First-principles data

Formula, Symmetry, Theory, Remark, Result
GePbSi3C4Sn, P1, DFT-PBEsol, -, directionally averaged hole effective mass (harmonic mean) 0.317 mₑ; isotropic shear modulus μ (Hill approximation) 97.75 GPa; E_VRH 238.3 GPa; maximum zone-centre vibrational frequency of the computational cell 775.0 cm^-1; energy relative to the composition-weighted average of GeSi4C4Sn and GePb4C4Sn in their I-4 forms 19.67 meV per atom; Poisson's ratio from the Hill-averaged bulk and shear moduli 0.219
CsGeP, P3m1, DFT-PBEsol, doubtful: the gap is so narrow that the bands may be inverted, directionally averaged hole effective mass (harmonic mean) 0.263 mₑ
RaCaSe2, R-3m, SOGGA, -, directionally averaged hole effective mass (harmonic mean) 0.386 mₑ; isotropic shear modulus μ (Hill approximation) 24.62 GPa; E_VRH 62.18 GPa; c11 70.88 GPa; c12 24.74 GPa
ZnBi2TiO6, R3, DFT-PBEsol, doubtful, directionally averaged hole effective mass (harmonic mean) 1.444 mₑ